DFT results

Al(CH3) overlayer on Co(0001), surface cell area 0.85 nm² | optB88-vdW//rev-vdW-DF2 (remark: not checked against measurements) | E_f per adsorbate at 9.4 nm⁻² (average, referenced to Al(s), CH4(g) and H2(g)): -0.61 eV | E_f per adsorbate at 10.6 nm⁻² (average, referenced to Al(s), CH4(g) and H2(g)): -0.43 eV
bare TiN(100), reaction Ru(tmm)(CO)3 → Ru(tmm)(CO)2* + CO* (Ru(tmm)(CO)3 = tricarbonyl(trimethylenemethane)ruthenium) at a full inhibitor layer of ethanol (bound by EtOH → C2H5O* + ½ H2; 6.7 per nm²), 1.78 nm² cell, gas at 10 Pa | transition-state theory on optB88-vdW//r2SCAN+rVV10 (remark: not checked against measurements; its electronic state is in doubt; with estimated vibrations) | Arrhenius activation energy referenced to the adsorbed state at 250 °C: 2.29 eV | log10 k_fwd (k_fwd in s⁻¹, adsorbed reactant) at 250 °C: -10.8 | log10 of the site-normalized forward reaction rate in s⁻¹ at 250 °C, treating the reaction as irreversible: -20.1
Co(CH2CHCH)(CO)3(ads) on CoSi2(111) with Si termination | rev-vdW-DF2 | longest carbon-carbon bond length in the adsorbate: 1.50 angstrom | maximum C-O bond length within the adsorbate: 1.27 angstrom
B-for-Ta substitution in amorphous Ta36Si14N50, mean value over the sites sampled | RPBE on r2SCAN geometries (remark: not checked against measurements; a learned potential made the glass; only 1 site gave a value) | substitution energy relative to bulk B and bulk Ta: 1.21 eV
gas-phase reaction MoO2Br2 + SiH3NHSiH3 → MoO2(N(SiH3)2)Br + HBr, second reactant: a molecular model of an imide bridge; surface modeled: silicon nitride | CCSD(T)//ωB97X-D3(BJ) (remark: not checked against measurements; its basis overbinds saddles with such heavy atoms, so the barrier is probably too low) | enthalpy barrier at 298 K with respect to the free reactants on the singlet potential energy surface: 61.5 kJ/mol
gaseous CH3C(CH2)C(CH2)2 | ωB97M-V//ωB97X-D3(BJ) (remark: not checked against measurements) | electron affinity (adiabatic): 0.65 eV
clean (110) surface of tungsten, reaction C4H7O* + H2O → butanal + OH* at a full inhibitor layer of butanal (bound by butanal → C4H7O* + ½ H2; 4.0 per nm²), 1.48 nm² supercell | r2SCAN+rVV10 (remark: this method missed its lab check on layers' densities and losses; a higher saddle may lie on the way) | energy barrier with respect to the adsorbed state: 1.45 eV | saddle-point energy relative to the isolated reactants: 0.64 eV
amorphous Ta2O5 with 4.7×10¹⁴ OH/cm², reaction [C4H12NSi]* + Ru(tmm)(CO)3 → [C4H12NSi]Ru(tmm)(CO)2* + CO (Ru(tmm)(CO)3 = tricarbonyl(trimethylenemethane)ruthenium) at a full inhibitor layer of bis(dimethylamino)dimethylsilane (bound by SiMe2(NMe2)2 + H* → SiC4H12N* + C2H7N; 3.1 per nm²), less one molecule per cell,, 1.27 nm² slab cell, gas phase at 10 Pa | transition-state theory on HSE06-D3(BJ)//r2SCAN+rVV10 (remark: not checked against measurements; an unconfirmed saddle; one patch of a glass that a learned potential made; the slab has a lower form; with estimated vibrations) | log10 k_fwd (k_fwd in s⁻¹, adsorbed reactant) at 250 °C: -6.4
neutral B atom interacting with a neutral Rb atom in vacuum, lowest electronic state found, relative to the separated-atom limit | scalar-relativistic PBE0 (remark: not checked against measurements) | two-body interaction energy at 0.4 Å separation: 810.1 eV | two-body interaction energy at 0.45 Å separation: 589.3 eV | two-body interaction energy at 0.5 Å separation: 439.0 eV | two-body interaction energy at 0.6 Å separation: 260.7 eV | two-body interaction energy at 0.7 Å separation: 165.3 eV | two-body interaction energy at 0.8 Å separation: 107.4 eV
the reaction SiClF* → SiF* + Cl* on Ni-terminated δ-Ni2Si(100) (axes b < a < c) | harmonic transition-state theory on optB88-vdW//rev-vdW-DF2 (remark: the same calculation in rev-vdW-DF2 missed its lab check on barriers) | log10(k_1/s⁻¹), forward step, T = 200 °C: 11.3 | log10(k_1/s⁻¹), forward step, T = 300 °C: 11.5 | log10(k_1/s⁻¹), forward step, T = 400 °C: 11.7 | 300 °C reverse rate constant per site at unit coverages, log10(k/s⁻¹): 10.4
a-InGaZnO4 (cooling rate 270 K/ps), In atom (bonded to 7 O; 3.67 Å from the defect) at an O vacancy holding one H (charge -1; as H on metal; the missing O was bonded to 1 In, 1 Ga and 1 Zn; nearest metals Zn at 1.6 Å, In at 2.0 Å, Ga at 2.5 Å, Zn at 3.1 Å and Zn at 3.5 Å) | r²SCAN (remark: such values missed their lab check, which had only other elements; a learned potential made the glass; it may ionize in a larger cell; metals trap two of the electrons, and in HSE06 such forms are almost never as stable as charge +1; includes a lasting rearrangement of the glass; the sign means little, as η is near 1) | ¹¹⁵In quadrupole coupling C_Q (eQV_zz/h): 104 MHz | quadrupole asymmetry parameter η: 0.96
bare Cu(111), reaction HfCp(NMe2)3 → Hf(C5H5)(NMe2)2* + NMe2* (HfCp(NMe2)3 = (cyclopentadienyl)tris(dimethylamido)hafnium) at a full inhibitor layer of hexafluoroacetylacetone (enol) (bound by Hhfac → C5HO2F6* + ½ H2; 2.7 per nm²), less one molecule per cell,, 1.48 nm² cell | r2SCAN+rVV10 (remark: an unconfirmed saddle; the inhibitors move aside, over an unknown barrier) | transition-state Hf–N distance (reacting atoms): 3.17 angstrom | transition-state N–Cu distance (reacting atoms): 1.95 angstrom
the aqueous equilibrium [Ga(H2O)6]³⁺ + C2H2N3⁻ ⇌ [Ga(C2H3N3)(OH)(H2O)4]²⁺ + H2O, ligand, in any protonation state: 1,2,4-triazole | LC-ωPBE-D3(BJ)/SMD//B3LYP-D4 with no outer waters (remark: the same calculation in ωB97M-V/SMD missed its lab check; the method's mean absolute error on like measurements is 8.8 log units) | log10 of the stability constant at 25 °C: 21.5
gaseous Mo(CO)2, name: dicarbonylmolybdenum | PBE0-D3(BJ)//ωB97X-D3(BJ) (remark: not checked against measurements) | VDE (anion): 1.41 eV
neutral C atom interacting with a neutral Ne atom in vacuum, lowest state identified, atoms colliding head-on, vs. initial relative kinetic energy | scalar-relativistic PBE0 (remark: not checked against measurements) | r_min at 1000 eV: 0.2437 angstrom | r_min at 3000 eV: 0.1331 angstrom
α-Ga2O3 in No. 167, Cu in an interstitial position, each chemical potential set to the energy per atom of the pure element | HSE (remark: a lower state may be missing; not checked against measurements) | formation energy (E_F = E_g/2): 2.25 eV | favored charge state for the Fermi level at the gap center: 2 e | energy of formation for net charge +3 with the electron chemical potential at the VBM: -3.50 eV | energy of formation for net charge +2 with the electron chemical potential at the VBM: -2.39 eV | energy of formation for net charge +1 with the electron chemical potential at the VBM: 0.41 eV
TiN(001)/a-HfO2/TiN(001) stack, model's 15 O atoms bonded to three Hf and one Ti in the amorphous HfO2 in a stack | PBEsol on r2SCAN geometries (remark: atoms' shifts narrowly missed their lab check; one small model of the interface; the stack has a lower, rebuilt form; the shift's zero is unsure by a few tenths of an eV) | mean O 1s binding energy shift in the initial-state approximation, relative to the average binding energy in amorphous HfO2 at 3–5.5 Å from the metal: 0.31 eV | minimum O 1s initial-state CLS with respect to the average line position 3–5.5 Å from the metal in a-HfO2: -0.08 eV | maximum initial-state ΔE_B(O 1s) relative to the mean E_B at 3–5.5 Å from the metal in amorphous HfO2: 0.81 eV
gas-phase dissociative electron attachment e⁻ + HfCp(NH2)3 → Hf(NH2)3 + Cp⁻ | r2SCAN-D4//ωB97X-D3(BJ) (remark: not checked against measurements) | thermochemical threshold at 0 K: 2.42 eV
Si–H bond-breaking reaction of SiH3-H with HF in water, plus 3 explicit H2O, etchant conc. 1 M, proceeding associatively | r2SCAN-D4/SMD//B3LYP-D4 (remark: this method missed its lab check; the change with temperature is unreliable) | log10 of the per-bond transition state theory rate in s⁻¹ at 80 °C in 1 M etchant: 0.4
the gas-phase ion-pair formation e⁻ + GeH2(PMe3) → GeH(PMe3)⁺ + H⁻ + e⁻ | r2SCAN-D4//ωB97X-D3(BJ) (remark: not checked against measurements) | thermochemical threshold at 0 K: 8.48 eV
interstitial F at the Σ11 (113)[1-10] symmetric tilt grain boundary in L12 Al3Sc, 0.9 solute atoms per nm² | LAK + Landauer transport (remark: the same calculation in r2SCAN missed its lab check on pure metals' clean boundaries; may not be converged) | ΔRA relative to the clean boundary: -0.18 fΩ m² | RA product: 1.60 fΩ m² | average reflection probability R: 47.7 % | conductance per area from the Landauer formula: 0.2984 ×10¹⁵ S/m²
subsurface interstitial N under the Ir(111) surface, 1.7 N atoms/nm², most stable site up to 2.15 Å deep | rev-vdW-DF2 | N z-coordinate relative to the top atoms of the clean slab (positive towards vacuum): -0.39 angstrom | shortest N–Ir distance: 1.93 angstrom | Bader charge on N: -0.81 e
otherwise hydrogen-covered 4H-SiC(000-1), reaction H(g) + Cl* → HCl(g) (abstraction by a radical) at a surface C atom, H adsorbed on a neighbouring C atom, 0.98 nm² slab cell | HSE06-D3(BJ)//r2SCAN+rVV10 (remark: r2SCAN+rVV10 missed its lab check on barriers) | activation energy with respect to the adsorbed reactant: 0.12 eV | energy of the transition state above the separated reactants: 0.11 eV | E_b,rev referenced to the adsorbed products: 1.10 eV | overall energy barrier including desorption (largest rise from any state to a later one): 0.21 eV
Ge, Si in an interstitial position, with 1 × 10²⁰ cm⁻³ of charge-neutral defects | HSE06 (partly with r2SCAN force constants) + T-matrix and Boltzmann transport (remark: the same calculation in r2SCAN missed its lab check; from a small supercell, whose images affect the defect strongly) | avg. phonon-defect scattering rate (ΔIFC only, f = 0.5 THz): 0.062 ns⁻¹ | avg. phonon-defect scattering rate (ΔIFC only, f = 1 THz): 1.2 ns⁻¹ | avg. phonon-defect scattering rate (ΔIFC only, f = 1.5 THz): 15 ns⁻¹ | avg. phonon-defect scattering rate (ΔIFC only, f = 2 THz): 97 ns⁻¹ | avg. phonon-defect scattering rate (ΔIFC only, f = 3 THz): 82 ns⁻¹ | avg. phonon-defect scattering rate (ΔIFC only, f = 4 THz): 49 ns⁻¹